Simulation summary

an independent-particle absorption spectrum (r²SCAN, shifted to HSE06's gap) run on La2O7Pb4 (P-1, no. 2) finished: calculated absorption onset relative to the band gap = 0.26 eV, refractive-index anisotropy at 589 nm = 0.058, RI at 589 nm = 2.29
DFT-r2SCAN run on Bi2O7Ti2 (P31, no. 144), gap: own, wavelength: 589, thickness: 500 finished: calculated absorption onset relative to the band gap = 0.00 eV, RI at 589 nm = 2.56, refractive-index anisotropy at 589 nm = 0.002
an independent-particle absorption spectrum (r²SCAN+rVV10, shifted to HSE06's gap) run on Dy9H11S8 (R-3m) (remark: 4f levels left out) finished: calculated absorption onset relative to the band gap = 0.12 eV, refractive-index anisotropy at 589 nm = 0.149, RI at 589 nm = 2.74
an independent-particle absorption spectrum (r²SCAN+rVV10, shifted to HSE06's gap) run on MgPb4S4Se (I4/m, no. 87), gap: HSE06, wavelength: 589, thickness: 500 finished: calculated absorption onset relative to the band gap = 0.12 eV, RI at 589 nm = 4.11, refractive-index anisotropy at 589 nm = 0.084
an independent-particle absorption spectrum (r²SCAN+rVV10, shifted to HSE06's gap) run on Al2Br4Cl2F4H14Mg2O14Zn5 (P1, no. 1) finished: calculated absorption onset relative to the band gap = 0.44 eV, refractive-index anisotropy at 589 nm = 0.589
an independent-particle absorption spectrum (r²SCAN+rVV10, shifted to HSE06's gap) run on BaI2O6 (C2/c, no. 15), gap: HSE06, wavelength: 589, thickness: 500 finished: calculated absorption onset relative to the band gap = 0.11 eV, RI at 589 nm = 1.95, refractive-index anisotropy at 589 nm = 0.141
an independent-particle absorption spectrum (r²SCAN, shifted to HSE06's gap) run on Au3GdO6 (I41/a, no. 88), gap: HSE06, wavelength: 589, thickness: 500 finished: calculated absorption onset relative to the band gap = 0.39 eV, RI at 589 nm = 2.54, refractive-index anisotropy at 589 nm = 0.224
an independent-particle absorption spectrum (r²SCAN, shifted to HSE06's gap) run on Ba11O33Sb6Zr5 (R3m, no. 160) finished: calculated absorption onset relative to the band gap = 0.19 eV, refractive-index anisotropy at 589 nm = 0.046, RI at 589 nm = 2.24
an independent-particle absorption spectrum (r²SCAN, shifted to HSE06's gap) run on GaIn2NaSe3 (Pnnm, no. 58) finished: calculated absorption onset relative to the band gap = 0.07 eV, refractive-index anisotropy at 589 nm = 0.423, RI at 589 nm = 3.48
an independent-particle absorption spectrum (r²SCAN, shifted to HSE06's gap) run on N3TaZn2 (Imm2, no. 44), gap: HSE06, wavelength: 589, thickness: 500 finished: calculated absorption onset relative to the band gap = 0.12 eV, RI at 589 nm = 2.58, refractive-index anisotropy at 589 nm = 0.141
an independent-particle absorption spectrum (r²SCAN, shifted to G0W0's gap) run on CaYTa2O3N3 (R3), gap: G0W0, wavelength: 589, thickness: 500 finished: calculated absorption onset relative to the band gap = 0.11 eV, RI at 589 nm = 2.66, refractive-index anisotropy at 589 nm = 0.293
an independent-particle absorption spectrum (r²SCAN, shifted to HSE06's gap) run on IrO9Ta3 (P6322, no. 182), gap: HSE06, wavelength: 589, thickness: 500 finished: calculated absorption onset relative to the band gap = 0.00 eV, RI at 589 nm = 2.49, refractive-index anisotropy at 589 nm = 0.124
an independent-particle absorption spectrum (r²SCAN+U, shifted to HSE06's gap) run on NbMoO4 (P-421m), gap: HSE06, wavelength: 633, thickness: 200 finished: calculated absorption onset relative to the band gap = 0.04 eV, RI at 633 nm = 2.81, refractive-index anisotropy at 633 nm = 0.524
an independent-particle absorption spectrum (r²SCAN, shifted to HSE06's gap) run on K8Se4Te2Zn (I-4, no. 82) finished: calculated absorption onset relative to the band gap = 1.07 eV, refractive-index anisotropy at 589 nm = 1.052
an independent-particle absorption spectrum (r²SCAN+rVV10, shifted to HSE06's gap) run on Dy9S8F11 (P63/mmc) (remark: 4f levels left out) finished: calculated absorption onset relative to the band gap = 0.02 eV, refractive-index anisotropy at 589 nm = 0.005, RI at 589 nm = 2.28
an independent-particle absorption spectrum (r²SCAN, shifted to HSE06's gap) run on AlBO3 (P21/c, no. 14), gap: HSE06, wavelength: 455, thickness: 500 finished: calculated absorption onset relative to the band gap = 0.62 eV, RI at 455 nm = 1.71, refractive-index anisotropy at 455 nm = 0.024
an independent-particle absorption spectrum (r²SCAN, shifted to HSE06's gap) run on BiNbO4 (Pnna, no. 52), gap: HSE06, wavelength: 365, thickness: 500 finished: calculated absorption onset relative to the band gap = 0.20 eV, RI at 365 nm = 2.49, refractive-index anisotropy at 365 nm = 0.051
an independent-particle absorption spectrum (r²SCAN, shifted to HSE06's gap) run on BiLaO10Tc2 (P1, no. 1), gap: HSE06, wavelength: 589, thickness: 500 finished: calculated absorption onset relative to the band gap = 0.04 eV, RI at 589 nm = 2.27, refractive-index anisotropy at 589 nm = 0.047
an independent-particle absorption spectrum (r²SCAN+U+rVV10, shifted to HSE06's gap) run on CuDyO3 (Pnma, no. 62), gap: HSE06, wavelength: 589, thickness: 30 (remark: 4f levels left out) finished: calculated absorption onset relative to the band gap = 0.22 eV, RI at 589 nm = 3.48, refractive-index anisotropy at 589 nm = 0.335
DFT-r2SCAN run on CaO5Ti2 (Pbam, no. 55), gap: own, wavelength: 589, thickness: 500 finished: calculated absorption onset relative to the band gap = 0.10 eV, calculated Kane energy at the minimum direct band gap = 0.00 eV, RI at 589 nm = 2.22, refractive-index anisotropy at 589 nm = 0.199
an independent-particle absorption spectrum (r²SCAN, shifted to G0W0's gap) run on SrTiO3 (R-3c), gap: G0W0, wavelength: 193, thickness: 500 finished: calculated absorption onset relative to the band gap = 0.33 eV, RI at 193 nm = 2.02, refractive-index anisotropy at 193 nm = 0.023 [observed: SrTiO3 (cubic, Pm-3m): refractive index 2.41 (mean index); SrTiO3 (phase not stated): size of the birefringence 0.0024 (single crystal, fully 18O-substituted, approximate low-temperature maximum, under 1.40 kV/cm along [110], rotating analyzer)]
an independent-particle absorption spectrum (r²SCAN, shifted to HSE06's gap) run on Ga2Se5 (I4/m, no. 87) finished: calculated absorption onset relative to the band gap = 0.12 eV, refractive-index anisotropy at 589 nm = 1.333, RI at 589 nm = 3.95
an independent-particle absorption spectrum (r²SCAN+rVV10, shifted to HSE06's gap) run on Br2Hg2S2Sn (P21/c, no. 14) finished: calculated absorption onset relative to the band gap = 0.26 eV, refractive-index anisotropy at 589 nm = 0.088, RI at 589 nm = 2.66
an independent-particle absorption spectrum (r²SCAN, shifted to G0W0's gap) run on AlO4Sb (Cmm2, no. 35), gap: G0W0, wavelength: 589, thickness: 500 finished: calculated absorption onset relative to the band gap = 2.29 eV, RI at 589 nm = 1.84, refractive-index anisotropy at 589 nm = 0.079
an independent-particle absorption spectrum (r²SCAN, shifted to HSE06's gap) run on KGaSe2 (I-4m2) finished: calculated absorption onset relative to the band gap = 0.39 eV, refractive-index anisotropy at 589 nm = 0.009, RI at 589 nm = 2.47
an independent-particle absorption spectrum (r²SCAN, shifted to HSE06's gap) run on Br7Cs3S2Ti2 (Cmcm, no. 63) finished: calculated absorption onset relative to the band gap = 0.24 eV, refractive-index anisotropy at 589 nm = 0.423, RI at 589 nm = 2.30
an independent-particle absorption spectrum (r²SCAN+U, shifted to HSE06's gap) run on Ni2O3 (R-3), gap: HSE06, wavelength: 589, thickness: 500 finished: calculated absorption onset relative to the band gap = 0.06 eV, RI at 589 nm = 4.66, refractive-index anisotropy at 589 nm = 0.105
an independent-particle absorption spectrum (r²SCAN, shifted to HSE06's gap) run on LaNb3O14Pb3Ti (P1, no. 1) finished: calculated absorption onset relative to the band gap = 0.22 eV, refractive-index anisotropy at 589 nm = 0.132, RI at 589 nm = 2.51
an independent-particle absorption spectrum (r²SCAN, shifted to HSE06's gap) run on GeSnTe5Zn3 (R3m, no. 160) finished: calculated absorption onset relative to the band gap = 0.14 eV, refractive-index anisotropy at 589 nm = 0.905, RI at 589 nm = 5.07
an independent-particle absorption spectrum (r²SCAN, shifted to G0W0's gap) run on Ca3LiMg5P5S (P3m1, no. 156) finished: calculated absorption onset relative to the band gap = 1.00 eV, refractive-index anisotropy at 589 nm = 0.029, RI at 589 nm = 2.58
an independent-particle absorption spectrum (r²SCAN, shifted to HSE06's gap) run on O26Sn4Ti9 (C2/m, no. 12), gap: HSE06, wavelength: 589, thickness: 500 finished: calculated absorption onset relative to the band gap = 0.54 eV, RI at 589 nm = 2.22, refractive-index anisotropy at 589 nm = 0.297
an independent-particle absorption spectrum (r²SCAN, shifted to G0W0's gap) run on Ca5LiMg9P9S (P3m1, no. 156), gap: G0W0, wavelength: 589, thickness: 500 finished: calculated absorption onset relative to the band gap = 1.88 eV, RI at 589 nm = 2.62, refractive-index anisotropy at 589 nm = 0.043